Simulation summary

1. MgBr₂(0001) [P3̄m1] covered by Cu(111) [Fm3̄m]: r²SCAN+rVV10 minimum interfacial distance 3.16 Å, dipole-induced potential shift at the interface 0.853 eV
2. Pm-3m PrB6(111) on Pnma GeSe(100): r²SCAN+rVV10 minimum interfacial distance 2.30 Å, dipole-induced potential shift at the interface -0.244 eV
3. Pm-3n Mo3Si(110) on F-43m NbFeSb(110): r²SCAN+rVV10 minimum interfacial distance 2.36 Å, dipole-induced potential shift at the interface 0.117 eV
4. RbBr(110) [Fm3̄m] covered by ScPt₃(110) [Pm3̄m]: r²SCAN+rVV10 minimum interfacial distance 2.65 Å, dipole-induced potential shift at the interface 1.85 eV